At the r²SCAN level, the V_In–V_O complex in cubic indium oxide (In sublattice position coordinated by 6 O atoms, mean separation 2.19 Å, total spin magnetization 1 μB (charge state +2), 0 μB (charge state +1)) (remark: one charge is never the lowest (negative U); this method missed its lab check) shows an ε(2+/1+) − E_v of 0.80 eV and an E_c − ε(2+/1+) of 0.87 eV.

At the DD-r2SCAN level, the N_Ge–V_Ge complex in germanium-I (global-minimum configuration found for each charge state) (remark: the spin is unsure) shows an ε(1-/2-) − E_v of 0.41 eV, a pressure dependence of the (-1/-2) level above E_V, d(E_T − E_V)/dP of -3 meV/GPa and a pressure coefficient of E_C − ε(-1/-2) of 52 meV/GPa.

At the r²SCAN level, the In_P defect in zinc-blende indium phosphide (global-minimum configuration found for each charge state) (remark: the spin is unsure) shows an ε(0/1-) − E_v of 0.77 eV, a pressure dependence of the (0/-1) level above E_V, d(E_T − E_V)/dP of -1 meV/GPa and a pressure coefficient of E_C − ε(0/-1) of 86 meV/GPa.

At the DD-r2SCAN level, the Mo_Ga defect in beta-gallium oxide (C2/m) (Ga sublattice position coordinated by 6 O atoms, mean separation 2.00 Å, total spin magnetization 2 μB (charge state +1), 3 μB (charge state 0)) shows an ε(1+/0) − E_v of 3.63 eV and an E_c − ε(1+/0) of 1.91 eV.

At the r2SCAN+rVV10 with HSE06 band edges level, the I_Se defect in Ge₄Se₃S (P1̄) (atomically ordered alloy, substitution at the 2i Wyckoff site, 3 neighbouring Ge atoms, average site–Ge distance 2.57 Å) (remark: this method missed its lab check) shows an ε(1+/1-) − E_v of 1.28 eV and an E_c − ε(1+/1-) of 0.18 eV.

At the r²SCAN level, the In_Si–Se_Si complex in c-silicon (net spin moment: 0 μB for charge +1, 1 μB for charge 0) (remark: this method missed its lab check) shows an ε(1+/0) − E_v of 0.61 eV and an E_c − ε(1+/0) of 0.16 eV.

According to HSE06, the Bi_Ta defect in ferroelectric lithium tantalate (R3c) (remark: spin-orbit coupling matters here, and is left out; the host's gap is unsure) has an ε(0/2-) − E_v of 3.03 eV and an E_c − ε(0/2-) of 2.40 eV.

According to HSE06, the I_Sb defect in Al₄Sb₃As (P4̄3m) (atomically ordered alloy) (remark: spin-orbit coupling matters here, and is left out; a charge may not be stable) has an ε(2+/1+) − E_v of 1.17 eV, an E_c − ε(2+/1+) of 0.26 eV, an ε(1+/0) − E_v of 1.19 eV and an E_c − ε(1+/0) of 0.24 eV.